| crystal | case | functional | remark | result |
|---|---|---|---|---|
| a-In–Ga–Zn–O with cation ratio In:Ga:Zn = 3:1:1 | In atom (bonded to 5 O; 3.82 Å from the defect) at an O vacancy (charge +2; the missing O was bonded to 2 In and 2 Zn; nearest metals Zn at 2.1 Å, In at 2.2 Å, In at 2.4 Å, Zn at 3.1 Å and In at 3.8 Å) | HSE06 on r2SCAN geometries | such values missed their lab check, which had only other elements; a learned potential made the glass | C_Q(¹¹⁵In) 268 MHz |
| a-In–Ga–Zn–O with cation ratio In:Ga:Zn = 3:2:1 | In atom (with a share of the trapped electrons; neighbours O at 2.17, 2.19, 2.19 and 2.36 Å; nearest metal In at 2.88 Å; 2.01 Å from the defect) at an O vacancy holding one H (charge -1; as H on metal; the missing O was bonded to 3 In; nearest metals In at 1.9 Å, In at 2.0 Å, In at 2.4 Å, In at 3.0 Å and Ga at 3.5 Å) | r2SCAN | such values missed their lab check, which had only other elements; a learned potential made the glass; metals trap two of the electrons, and in HSE06 such forms are almost never as stable as charge +1 | C_Q(¹¹⁵In) -237 MHz; EFG tensor asymmetry 0.71 |
| low-density a-InGaZnO₄ (ρ = 5.53 g/cm³) | In atom (bonded to 5 O; 3.33 Å from the defect) at interstitial H (charge +1; as a hydroxyl; nearest metals In at 2.7 Å, In at 2.8 Å, In at 3.0 Å, Ga at 3.2 Å and Ga at 3.3 Å) | r2SCAN | such values missed their lab check, which had only other elements; a learned potential made the glass; includes a lasting rearrangement of the glass | C_Q(¹¹⁵In) -220 MHz; EFG tensor asymmetry 0.68 |
| a-In–Ga–Zn–O with cation ratio In:Ga:Zn = 10:1:1 | In atom (bonded to 5 O; 3.13 Å from the defect) at interstitial H (charge -1; as a hydroxyl; nearest metals In at 2.6 Å, In at 2.6 Å, In at 2.7 Å, In at 2.8 Å and In at 3.1 Å) | r2SCAN | such values missed their lab check, which had only other elements; a learned potential made the glass; it may ionize in a larger cell; metals trap two of the electrons, and in HSE06 such forms are almost never as stable as charge +1 | C_Q(¹¹⁵In) -232 MHz; EFG tensor asymmetry 0.70 |
| amorphous indium zinc oxide with an atomic In:Zn ratio of 2:1 | In atom (bonded to 5 O; to 6 O without the defect; 2.44 Å from the defect) at an O vacancy holding two H (charge 0; as two H on metals; the missing O was bonded to 3 In and 1 Zn; nearest metals In at 2.0 Å, In at 2.1 Å, In at 2.4 Å, Zn at 2.7 Å and In at 3.3 Å) | r2SCAN | such values missed their lab check, which had only other elements; a learned potential made the glass | C_Q(¹¹⁵In) 250 MHz; EFG tensor asymmetry 0.57 |
| amorphous indium zinc oxide with an atomic In:Zn ratio of 5:1 | In atom (bonded to 6 O at 2.04 to 2.47 Å), quenched sample no. 6, free of defects | r2SCAN with semicore states | such values missed their lab check, which had only other elements; a learned potential made the glass | C_Q(¹¹⁵In) -230 MHz |
| amorphous indium zinc oxide with an atomic In:Zn ratio of 1:2 | In atom (bonded to 6 O at 2.13 to 2.47 Å), quenched sample no. 7, free of defects | LAK on r2SCAN geometries | such values missed their lab check, which had only other elements; a learned potential made the glass | C_Q(¹¹⁵In) 227 MHz |
| amorphous form of In₂O₃ | In atom (bonded to 6 O at 2.13 to 2.38 Å), quenched sample no. 5, free of defects | r2SCAN with semicore states | such values missed their lab check, which had only other elements; a learned potential made the glass | C_Q(¹¹⁵In) 187 MHz |
| amorphous indium gallium oxide with an atomic In:Ga ratio of 3:1 | In atom (bonded to 5 O; to 6 O without the defect; 2.38 Å from the defect) at an O vacancy holding two H (charge +2; as one H on metal and a hydroxyl; the missing O was bonded to 3 In and 1 Ga; nearest metals Ga at 2.0 Å, In at 2.1 Å, In at 2.2 Å, In at 2.4 Å and In at 3.6 Å) | r2SCAN | such values missed their lab check, which had only other elements; a learned potential made the glass | C_Q(¹¹⁵In) -102 MHz; EFG tensor asymmetry 0.82 |
| amorphous indium gallium oxide with an atomic In:Ga ratio of 2:1 | In atom (bonded to 6 O; 3.82 Å from the defect) at an O vacancy holding two H (charge +2; as one H on metal and a hydroxyl; the missing O was bonded to 2 In and 2 Ga; nearest metals Ga at 1.8 Å, Ga at 1.9 Å, In at 2.7 Å, In at 3.2 Å and Ga at 3.5 Å) | r2SCAN | such values missed their lab check, which had only other elements; a learned potential made the glass; includes a lasting rearrangement of the glass; the sign means little, as η is near 1 | C_Q(¹¹⁵In) -150 MHz; EFG tensor asymmetry 0.96 |
| a-In–Ga–Zn–O with cation ratio In:Ga:Zn = 4:1:1 | In atom (bonded to 4 O; 3.02 Å from the defect) at interstitial H (charge +1; as a hydroxyl; nearest metals In at 2.5 Å, Zn at 2.5 Å, In at 2.6 Å, In at 2.8 Å and In at 3.0 Å) | r2SCAN | such values missed their lab check, which had only other elements; a learned potential made the glass; the sign means little, as η is near 1 | C_Q(¹¹⁵In) -182 MHz; EFG tensor asymmetry 0.92 |
| amorphous In-Ga-Zn oxide (In:Ga:Zn = 2:3:1) | In atom (bonded to 5 O; to 4 O without the defect; 2.62 Å from the defect) at interstitial H (charge +1; as a hydroxyl; nearest metals Zn at 2.3 Å, Ga at 2.6 Å, In at 2.6 Å, In at 2.7 Å and Ga at 2.9 Å) | LAK on r2SCAN geometries | such values missed their lab check, which had only other elements; a learned potential made the glass | C_Q(¹¹⁵In) -217 MHz |